DFT results

crystal  system  theory  remark  Hf-177 isotropic HFCC [MHz]  dipolar ¹⁷⁷Hf hyperfine coupling constant T (A∥ = a_iso + 2T) [MHz]
baddeleyite-type hafnium oxide  Ru at an interstitial site, charge +2, spin 1, about Ci symmetry, nucleus: Hf with 7 O at 2.03 to 2.23 Å, 3.8 Å from the atom with the most spin, mean of 2 alike  r2SCAN on HSE06 geometries  hardly checked against measurements for such a metal; the ground state is unsure; the isotropic part lacks core polarization  4.00  0.44